{"formula": "vacuum-separated HfO₂ (1̄11) slab containing 6 cation layers and constructed from the monoclinic structure (space group P21/c)", "case": "with 2 H2O taken up on each face, doped with 1 Al for Hf and 1 interstitial H per 44 Å² cell, dopants in the middle layers", "xc": "PBEsol on r2SCAN+rVV10 geometries", "remark": "not checked against measurements; sensitive to the arrangement of H", "magnitude of the doping-induced change in the vacuum-level step [eV]": 0.22}